First-principles data

| compound | space group | system | theory | remark | result |
|---|---|---|---|---|---|
| SiC | F-43m | W_Si at the C core of the 90° Shockley partial dislocation, Burgers vector 1/6⟨112⟩, line along ⟨110⟩, glide plane (111), core structure: glide set, with the double-period reconstruction, one defect per 12.3 Å of line | HSE06 on r2SCAN geometries | not checked against measurements | equilibrium charge state q at the dislocation core for EF = E_VBM + Eg/2 0.00 e; ground-state charge of the defect in bulk material away from the dislocation, EF at the middle of the band gap 1 e; charge transition level ε(+2/0) at the dislocation core, relative to the bulk VBM 0.76 eV; charge transition level ε(0/-1) at the dislocation core, relative to the bulk VBM 2.20 eV; +2/+1 charge-state transition energy in the bulk crystal, away from the dislocation, referenced to the bulk valence band edge 1.10 eV; +1/0 charge-state transition energy in the bulk crystal, away from the dislocation, referenced to the bulk valence band edge 1.76 eV |
| α-In2Se3-type Ga2SSe2 monolayer ordered Se-Ga-S-Ga-Se upward | - | in a form with both metals fourfold, on the polar form's lattice | r2SCAN+rVV10 | not checked against measurements | energy relative to the polar phase 20.71 meV per 5-atom cell |
| HfO2 | Pca21 | (Al_Hf + V_O) complex, charge +2, spin 1/2, on the O site with 4 Hf at a mean 2.18 Å, about C1 symmetry, nucleus: Hf with 7 O at 2.05 to 2.28 Å, 3.7 Å from the atom with the most spin | DD-PBE0 on HSE06 geometries | the electron may be partly the host's own | Voronoi spin population of the atom -0.001 electrons |
| alpha-quartz SiO2 | P3221 | (C_Si + K_i) complex, charge 0, spin 1/2, about C1 symmetry, nucleus: O with 1 C at 1.37 Å, 1 Si at 1.64 Å and 1 K at 2.48 Å, 1.37 Å from the atom with the most spin | PBEsol on HSE06 geometries | - | a_iso(¹⁷O) -10.3 MHz; ¹⁷O anisotropic HFCC A_aniso (A∥ = A_iso + 2A_aniso) -15.9 MHz; oxygen-17 quadrupole coupling constant (QCC) -8.77 MHz; Voronoi spin population of the atom 0.090 electrons |